Computed values

compound  symmetry  functional  result
FeN<sub>6</sub>Ta<sub>3</sub>  No. 2  r2SCAN meta-GGA  crystal density 9.16 g cm⁻³; signed distance to the hull of all other phases (positive above) 49 meV atom⁻¹; cohesive energy 6.73 eV atom⁻¹
CrGaGeS<sub>5</sub>  No. 2  r2SCAN+rVV10  crystal density 3.72 g cm⁻³; signed distance to the hull of all other phases (positive above) 54 meV atom⁻¹; cohesive energy 3.97 eV atom⁻¹
Ni<sub>2</sub>O<sub>4</sub>Zn  No. 141  r2SCAN+U  crystal density 5.93 g cm⁻³; signed distance to the hull of all other phases (positive above) -17 meV atom⁻¹
BaGa<sub>2</sub>MoS<sub>6</sub>  No. 4  r2SCAN meta-GGA  crystal density 3.69 g cm⁻³; signed distance to the hull of all other phases (positive above) 50 meV atom⁻¹; cohesive energy 4.33 eV atom⁻¹